C10H10AuN2S8 [P-1] | rev-vdW-DF2 | heat of formation: 0.00 eV atom⁻¹